Rb2In2Se3S (Pm); DFT-HSE06; mean distance from S to its 3 nearest neighbours 2.709 Å; mean distance from Se to its 3 nearest neighbours 2.781 Å
Ge2S3Sn (P2_1/m, no. 11); DFT-PBEsol; mean distance from S to its 3 nearest neighbours 2.504 Å
AgO3S (C2/m, no. 12); r2SCAN+D3(BJ); mean distance from S to its 3 nearest neighbours 1.509 Å
HfO4S4TiZr2 (C2, no. 5); DFT-HSE06; mean distance from S to its 3 nearest neighbours 2.564 Å